Calculated properties

| Crystal | Symmetry | Case | Functional | Remark | Surface energy σ [J/m^2] |
|---|---|---|---|---|---|
| RhBi4 | P4/nbm, no. 125 | (1 1 0) face, film 6.6 angstroms in thickness | HSE12s | doubtful: it includes the strain energy of another functional's geometry | 0.43 |